DFT results

trisilylamine adsorbed on aminated monoclinic HfO2(001), with 3.8 bridging NH2 and 3.8 bridging OH per nm², associative (non-dissociative) adsorption at 0.95 nm⁻² | r²SCAN+rVV10 (remark: the surface is metastable, as it has a lower form) | d$_{min}$(H_ads-Hf_surf): 2.01 Å | d$_{min}$(Si_ads-O_surf): 1.73 Å | largest change in Si–H bond distance upon adsorption: 0.245 Å | largest change in Si–N bond distance upon adsorption: 0.100 Å